Simulation summary

- Ir2OS3 [P2/m]: r2SCAN+rVV10 density 9.02 g/cm³, energy above competing phases 126 meV/atom, cohesive energy 5.08 eV/atom, states at Fermi level 0.26 per eV per atom